O vacancy near the interface between amorphous Al2O3 and bixbyite In2O3(001), Al2O3 on top, depth in a-Al2O3 = 0.1 Å, relative to interface 1
functional: HISS
remark: one site in one model; a nearby site is lower; a lower state of another sort isn't counted; includes a wider rearrangement of the stack; a lower structure may be missing; the same calculation in HSE06 missed its lab check
EV-referenced ε(+2/0) of bixbyite In2O3: 3.20 eV